Calculated properties

1. CrPd5Te (P4/mmm, #123), neutral vacant tellurium site (Va(Te)), 28-atom host supercell, chemical potentials taken from the elemental phases: r2SCAN+rVV10 (remark: not the ground state; doubtful: it includes the strain energy of another functional's geometry) formation enthalpy 3.08 eV
2. Sc4IrAl3 (Pmmm, #47), neutral iridium on the scandium site (Ir(Sc)) (next to 4 Al, 4 Ir and 6 Sc), 32-atom host supercell, chemical potentials taken from the elemental phases: DFT-r2SCAN formation enthalpy 0.78 eV
3. Hf4CuSi (P4/mcc, #124), neutral vacant silicon site (Va(Si)), 24-atom host supercell, chemical potentials taken from the elemental phases: DFT-PBEsol formation enthalpy 3.63 eV
4. SrCu2Al3 (Cmcm, #63), neutral boron interstitial (B(i)), 24-atom host supercell, chemical potentials taken from the elemental phases: DFT-PBEsol formation enthalpy 1.56 eV